Compound, Symmetry, Case, Functional, Remark, Result
diffusion of the pair of substitutional S and a vacancy on Co sites along the Σ5 (310)[001] symmetric tilt grain boundary in fluorite CoSi2, -, -, r2SCAN meta-GGA, "not checked against measurements; the defect's lowest form includes an antisite, and might come apart; a path might leave an antisite behind; a lower path may exist", "migration barrier E_m, [1-30] direction 4.56 eV"
wurtzite GaN, P63mc, "S on N's site next to a vacancy of Ga, charge 0, spin 1, about C1 symmetry, nucleus: Ga with 4 N at 1.92 to 1.95 Å, 1.93 Å from the atom with the most spin", DD-PBE0 on HSE06 geometries, -, e²qQ/h for ⁶⁹Ga 12.1 MHz; N↑ − N↓ in the atom's Voronoi cell -0.003 electrons
CH₂NC* dissociation to CHNC* + H* on the RuAl(110) surface exposing both Al and Ru, -, -, RPBE//rev-vdW-DF2, "the barrier may be far too high, as the path may not begin at the reactant's lowest pose", reaction barrier measured from the adsorbed reactant 0.70 eV
"hydroxylated monoclinic HfO2(-111), with 2.3 terminal OH and 2.3 bridging OH per nm²", -, "surface Hf atom (bonded to 6 O and H, and to C of the adsorbate; 1.8 Å below the adsorbate-free surface's top heavy atom) beside intact adsorbed BMe3, coverage 0.76 per nm²", r²SCAN on r²SCAN+rVV10 geometries, -, "initial-state Bader charge of Hf (no core hole) 2.64 e; Bader charge on core-ionised Hf, counting the hole's positive charge 2.77 e"
"Cl-substituted m-WO₃(001), initially bare, with 1.8 O per nm² removed and 2 Cl added for each", -, "reaction O(surface) + Cl2(g) → 2 Cl(surface) + 1/2 O2(g), A = 1.08 nm² per surface cell", RPBE//r²SCAN+rVV10, not checked against measurements, "integral reaction energy at this coverage, averaged from zero coverage 0.93 eV"
Al(C2H5)2(dmap) adsorbed on Al-terminated Ni2Al3(10-11), -, dmap: 1-dimethylamino-2-propoxide, rev-vdW-DF2, this method missed its lab check, "chemisorption or physisorption energy (negative if bound) -1.96 eV; ΔE_f (vs. Al(s), CH₄(g), H₂O(g), NH₃(g), H₂(g)) 3.84 eV"
interstitial O near the interface of amorphous Al2O3 on bixbyite In2O3(001), -, "2.7 Å into the amorphous Al2O3 from interface 2, bonded to 1 Al + 1 In + 1 O at charge +2, bonded to 2 Al + 2 In at charge -2", HSE06 hybrid DFT, one site in one model; a metastable level; not converged with the cell's size; its depth differs with its charge; this method missed its lab check; includes rebonding, ΔQ between the relaxed geometries of charge states +2 and +1 5.5 amu^½ Å
W thermal ALD on W(110) with WBr₅ as the precursor and SiH₄ as the co-reactant, -, "doses: 10 Pa for 2 s then 100 Pa for 10 s, with 5 s purges", a mean-field microkinetic model on RPBE//rev-vdW-DF2 (worse than guessing on published processes), this model missed its lab check; self-limited growth, net growth per cycle (GPC) of W at 100 °C 5.0 atoms/nm²; net growth per cycle (GPC) of W at 200 °C 8.8 atoms/nm²; net growth per cycle (GPC) of W at 300 °C 10 atoms/nm²; net growth per cycle (GPC) of W at 400 °C 11 atoms/nm²
amorphous 5:1:6 indium-gallium-zinc oxide, -, "In atom (neighbours O at 2.01, 2.06, 2.11 and 2.16 Å; nearest metal Zn at 2.92 Å; 2.59 Å from the defect) at an O vacancy (charge +2; the missing O was bonded to 2 In and 1 Ga; nearest metals Ga at 1.8 Å, In at 2.4 Å, In at 2.6 Å, Zn at 3.2 Å and In at 3.5 Å)", LAK on r²SCAN geometries, "such values missed their lab check, which had only other elements; a learned potential made the glass; the sign means little, as η is near 1", ¹¹⁵In quadrupolar coupling constant C_Q -342 MHz; electric field gradient asymmetry parameter 0.93
"initially bare Cu(110), then modified (added S: 8.4 per nm²)", -, "recoil ejection of S from the surface, kick along the outward normal to the S atom, which has 4 S-Cu bonds to the surface and is outermost, 0.72 nm² cell at 0 K", r²SCAN molecular dynamics, "this method missed its lab check on differences between elements' cohesive energies; from the kinematics of one elastic head-on hit from behind, so not a sputtering threshold", binary-collision lower limit on the He ion energy needed for the threshold recoil 15.5 eV; binary-collision lower limit on the Ne ion energy needed for the threshold recoil 6.46 eV; binary-collision lower limit on the Ar ion energy needed for the threshold recoil 6.20 eV; binary-collision lower limit on the Kr ion energy needed for the threshold recoil 7.65 eV; binary-collision lower limit on the Xe ion energy needed for the threshold recoil 9.71 eV; knock-on threshold (incident electron energy) 82.8 keV
monoclinic zirconia, -, "antimony atom occupying a zirconium lattice site (SbZr), net spin moment: 0 μB for charge +1, 1 μB for charge 0", DD-r²SCAN, one charge is never the lowest (negative U), E(1+/0) - E_VBM 4.03 eV; donor ionization energy (1+/0) 1.98 eV
clean 2×1-reconstructed Si₀.₅Ge₀.₅(001) surface, -, "band of the Si-H stretch of SiH bonded to two Cl and Si (one mode per cell) at the reacting site after the step SiH2Cl2(g) → SiHCl2* + H* (at the two atoms of one dimer (bare Si and bare Si)), A_cell = 2.5 nm²", rev-vdW-DF2, not checked against measurements; the product may have lower forms, absolute IR intensity A per cell (E-field perpendicular to the surface) 0.8 km/mol
"a-Si₂N₂O terminated by NH₂ (1.7 nm⁻²), OH (3.4 nm⁻²) and NH (3.4 nm⁻²)", -, "reacted HBr (split into Br (with no bond to the surface) and H (on N)), at a coverage of 0.85/nm²", r²SCAN on r²SCAN+rVV10 geometries, "one small patch, and a learned potential made the glass; the surface is metastable, as it has a lower form; other products may be lower", adsorbate-induced vacuum level shift relative to the adsorbate-free surface 1.09 eV
amorphous 2:3:1 indium-gallium-zinc oxide, -, "Ga atom (neighbours O at 1.84, 1.85 and 1.85 Å; H at 1.61 Å; nearest metal Ga at 3.08 Å; 1.61 Å from the defect) at an O vacancy holding two H (charge 0; as two H on metals; the missing O was bonded to 1 In and 2 Ga; nearest metals Ga at 1.8 Å, In at 2.2 Å, Ga at 2.4 Å, Ga at 3.4 Å and Ga at 3.8 Å)", HSE06 on r²SCAN geometries, such values missed their lab check; a learned potential made the glass, NQCC C_Q for Ga-71 7.1 MHz; electric field gradient asymmetry parameter 0.45
vacant O site near the boundary between non-crystalline La₂O₃ and non-crystalline HfO₂, -, "at a depth of 0.5 Å in amorphous HfO₂ from interface 1, with 2 Hf and 2 La nearest neighbors", r2SCAN meta-GGA, one site in one model; the glass itself may hold the carrier; the same calculation in HSE06 missed its lab check, +1/0 trap level above the valence band edge of amorphous La₂O₃ 3.00 eV; 0/-1 trap level above the valence band edge of amorphous La₂O₃ 3.50 eV
bare wurtzite ZnO(10-10), -, "O atom (in C5H7O2; bonded to C, and to Zn of the surface; one of 2 alike) of reacted acetylacetone (enol) (split into C5H7O2 (on Zn) and H (on O)), coverage 0.75 per nm²", r²SCAN+rVV10, other products may be lower, O–C bond length 1.28 Å; O(adsorbate)-Zn(surface) bond distance 2.08 Å; height above the topmost non-hydrogen atom of the adsorbate-free surface 1.5 Å